Crystal & System & Theory & Remark & Result \\
\hline
(101) surface of α-cristobalite SiO$_{2}$ with 4.9 Q³ silanols/nm² & band of the O-H stretch of OH bonded to Hf (the highest in wavenumber of 3 such; one mode per cell) at the reacting site before the step Hf-O-H* + InMe3 → Hf-O-InMe2* + CH4 (earlier: HfCl4 binds at O-H and loses Cl as HCl, then H2O replaces the grafted group's Cl with OH, releasing HCl (three times)), A$_{cell}$ = 1.6 nm² & r²SCAN+rVV10 & such values missed their lab check in r2SCAN+rVV10 & harmonic wavenumber 3928 cm-1; anharmonic wavenumber (Morse estimate) 3743 cm-1; harmonic wavenumber with D in place of H 2864 cm-1 \\
amorphous Si3N4 with 4.3 NH2 and 4.3 NH per nm² & band of the Hf-N stretch of N bonded to two C and Hf (mixed with the torsion of CH3 bonded to N; one mode per cell) at the reacting site after the step N-H* + Hf(NMe2)4 → N-Hf(NMe2)3* + HNMe2, 1.2 nm² cell & rev-vdW-DF2 & such values missed their lab check in r2SCAN+rVV10; one small patch, and a learned potential made the glass; the product may have lower forms; less sure, as it couples to atoms that were held & harmonic wavenumber 290 cm-1 \\